Q: What does r2SCAN+rVV10 give for As2CuK3Rb2 (space group P6_3/mmc, No. 194)?
A: The nearest neighbours (Cu–As) is 2.30 Å, the nearest neighbours (K–As) is 3.26 Å, the nearest neighbours (K–Cu) is 3.38 Å and the nearest neighbours (Rb–As) is 3.40 Å.

Task: estimate the r²SCAN result for AgScSnSeS2 (space group Cmcm).
Answer: mean Bader charge (Ag) 0.29 e, mean Bader charge (Sc) 1.87 e, mean Bader charge (Sn) 1.01 e, mean Bader charge (Se) -0.99 e and mean Bader charge (S) -1.09 e

Task: estimate the r2SCAN+rVV10 result for ClCrTe (space group P3m1, No. 156).
Answer: mean electron mass 2.20 m_e

Q: What does r²SCAN give for C3Gd2Mo2 (space group C2/m, No. 12)?
A: The plasma frequency is 2.53 eV, the rms Fermi velocity is 4.15 ×10⁵ m/s, the resistivity times mean free path is 34.0 ×10⁻¹⁶ Ω m², the lowest plasma frequency is 1.66 eV, the highest plasma frequency is 3.06 eV and the resistivity times mean free path along best axis is 25.0 ×10⁻¹⁶ Ω m².